Formula & Symmetry & Functional & Density [g/cm3] & ΔE vs. competing phases [meV atom⁻¹] & Cohesion energy [eV per atom] \\
\hline
CsSbO3 & R-3 & r2SCAN+rVV10 & 5.43 & -1 & 4.19 \\